Q: What does rev-vdW-DF2 give for Al(C2H5)2F* on Al/Ni-terminated NiAl(110)?
A: The minimum adsorbate–surface Al–Ni distance is 2.51 angstrom, the shortest Al_ads–Al_surf distance is 2.97 angstrom, the minimum adsorbate–surface F–Al distance is 1.86 angstrom, the maximum Al–C bond distance in the adsorbate is 2.00 angstrom, the r(C–C) within the adsorbate is 1.53 angstrom and the Al-F bond length of the adsorbed species is 1.87 angstrom.